Task: estimate the r2SCAN result for La$_{2}$Cu$_{5}$Zn (space group Cmcm, No. 63).
Answer: nearest-neighbour Cu–Cu distance 2.43 Å, NN Cu–Zn separation 2.51 Å and NN La–Cu separation 2.93 Å

Task: estimate the r2SCAN result for Ca2AuSn (space group P4/mmm).
Answer: reflectance at 450 nm 45 %, reflectance at 550 nm 56 %, reflectance at 633 nm 68 % and reflectance at 650 nm 70 %

Task: estimate the r2SCAN+rVV10 result for Sn$_{4}$BiSb$_{2}$ (space group R$\bar{3}$m, No. 166).
Answer: N(E$_{F}$) 0.33 per eV per atom

Q: What does r2SCAN give for LiSr$_{2}$TcN$_{4}$ (space group P2$_{1}$/m, No. 11)?
A: The rate of change of the band gap with pressure is -3.9 meV/GPa, the calculated change in band gap per unit volumetric strain is 0.32 eV, the calculated rate of change of the minimum vertical gap with the natural logarithm of volume is -0.07 eV and the bulk modulus is 81.0 GPa.

Q: What does r2SCAN give for V12Ge3P (space group Pmmm)?
A: The electron occupation of the 3d subshell per vanadium atom is 4.0, the occupied V 3d band center relative to the Fermi level is -1.51 eV, the electron occupation of the 4s subshell per germanium atom is 1.3, the occupied Ge 4s band center relative to the Fermi level is -9.64 eV, the electron occupation of the 4p subshell per germanium atom is 3.3 and the occupied Ge 4p band center relative to the Fermi level is -3.59 eV.

Q: What does r2SCAN+rVV10 give for Sr(PF$_{6}$)$_{2}$ (space group P$\bar{4}$m2, No. 115)?
A: The rate of change of the band gap with pressure is 43.6 meV/GPa, the calculated change in band gap per unit volumetric strain is -0.77 eV, the calculated rate of change of the minimum vertical gap with the natural logarithm of volume is -0.76 eV and the bulk modulus is 17.7 GPa.

Q: What does r2SCAN give for InZr$_{3}$S$_{6}$ (space group P2$_{1}$/m, No. 11)?
A: The Bader volume averaged over In sites is 23.5 Å^3, the Bader volume averaged over Zr sites is 13.1 Å^3 and the Bader volume averaged over S sites is 25.6 Å^3.

Task: estimate the r2SCAN+rVV10 result for SiCl$_{4}$ (space group P2$_{1}$/c, No. 14).
Answer: second-order elastic constant C$_{11}$ 14.8 GPa, second-order elastic constant C$_{12}$ 5.0 GPa, second-order elastic constant C$_{13}$ 3.4 GPa, second-order elastic constant C$_{22}$ 14.0 GPa, second-order elastic constant C$_{23}$ 5.2 GPa and second-order elastic constant C$_{33}$ 14.6 GPa

Q: What does r2SCAN give for RhCuAl$_{2}$ (space group P4/mmm, No. 123)?
A: The reflectance at 450 nm is 35 %, the reflectance at 550 nm is 36 %, the reflectance at 633 nm is 68 % and the reflectance at 650 nm is 71 %.

Task: estimate the r2SCAN result for AgCuF$_{3}$ (space group C2/m, No. 12).
Answer: NN Cu–F separation 1.87 Å and NN Ag–F separation 2.38 Å

Q: What does r2SCAN+rVV10 give for C$_{6}$H$_{10}$N$_{20}$O$_{6}$ (space group P$\bar{1}$, No. 2)?
A: The calculated band gap is 1.79 eV.

Q: What does r2SCAN give for YGe (space group Pnma, No. 62)?
A: The N(E$_{F}$) is 0.41 per eV per atom.

Task: estimate the r2SCAN+rVV10 shifted to the HSE06 gap result for K3NdDy2Se6 (space group C2/m).
Answer: long-wavelength refractive index 2.29, ion-clamped dielectric constant 5.22, refractive index n (λ = 589 nm) 2.43, long-wavelength Δn 0.132, birefringence Δn at 589 nm 0.182 and ν$_{d}$ 11

Q: What does r2SCAN+U give for BaWF7 (space group P21/c)?
A: The magnetic moment per atom is 0.11 μB per atom.

Q: What does r2SCAN give for KH$_{2}$PO$_{4}$ (space group Fdd2, No. 43)?
A: The Bader volume averaged over K sites is 20.1 Å^3, the Bader volume averaged over H sites is 1.2 Å^3, the Bader volume averaged over P sites is 2.9 Å^3 and the Bader volume averaged over O sites is 17.7 Å^3.

Q: What does r2SCAN+U give for CaYMo$_{2}$O$_{6}$ (space group Pm, No. 6)?
A: The formation energy from the elements is -2.79 eV per atom.

Task: estimate the r2SCAN result for Co$_{3}$Ni$_{7}$ (space group C2/m, No. 12).
Answer: Co 3d PDOS at E$_{F}$ (states/eV/Co atom) 1.04 and Ni 3d PDOS at E$_{F}$ (states/eV/Ni atom) 0.70

Q: What does r2SCAN give for Mg8RuPt2 (space group Immm)?
A: The electron occupation of the 4d subshell per ruthenium atom is 8.2, the occupied Ru 4d band center relative to the Fermi level is -1.49 eV, the electron occupation of the 5d subshell per platinum atom is 9.5 and the occupied Pt 5d band center relative to the Fermi level is -3.42 eV.

Q: What does r2SCAN give for CaNi2P4 (space group I4/mmm)?
A: The ⟨ε$_{2}$^inter⟩ (800–2500 nm) is 18.

Task: estimate the r2SCAN result for HfNbIr$_{6}$ (space group P4/mmm, No. 123).
Answer: ⟨q$_{Bader}$⟩(Hf) 1.90 e, ⟨q$_{Bader}$⟩(Nb) 1.68 e and ⟨q$_{Bader}$⟩(Ir) -0.60 e

Q: What does r2SCAN give for K$_{2}$TaTe$_{3}$O$_{12}$ (space group R$\bar{3}$m, No. 166)?
A: The mean atomic volume is 15.2 Å³/atom.

Q: What does r2SCAN+rVV10 give for Na$_{2}$CePa$_{2}$Se$_{6}$ (space group C2/m, No. 12)?
A: The electron occupation of the 4p subshell per selenium atom is 4.6 and the occupied Se 4p band center relative to the Fermi level is -3.68 eV.

Task: estimate the r2SCAN+rVV10 result for Tl$_{2}$Sc$_{2}$ZrSe$_{6}$ (space group C2/m, No. 12).
Answer: formation energy from the elements -1.49 eV per atom

Task: estimate the r2SCAN+U result for Na$_{3}$Sc$_{2}$MoO$_{6}$ (space group C2/m, No. 12).
Answer: electron occupation of the 3d subshell per scandium atom 1.2, VBM-referenced center of mass of the occupied Sc 3d partial DOS -3.67 eV, electron occupation of the 4d subshell per molybdenum atom 4.1, VBM-referenced center of mass of the occupied Mo 4d partial DOS -2.62 eV, electron occupation of the 2p subshell per oxygen atom 5.1 and VBM-referenced center of mass of the occupied O 2p partial DOS -3.21 eV